Computed values

HfRuIrAl (F-43m), on the lattice of TiRuIrAl by rev-vdW-DF2 (remark: without LO-TO splitting) -> top zone-centre optical mode 331 cm⁻¹
BaCaNb2O6 (Fm-3m, #225), at 7.5 GPa by DFT (r2SCAN) -> lattice parameter a 8.004 Å, D_calc 5.949 g cm⁻³, mean distance to the closest neighbouring atom 2.167 Å, average distance from the Ca site to its 12 nearest neighbors 2.830 Å
In3BP3Sb (Amm2, #38) by AM05 -> CBM effective mass 0.05 m0
Rb2SnBrI3 (Immm, #71) by DFT-PBEsol -> CBM effective mass 0.12 m0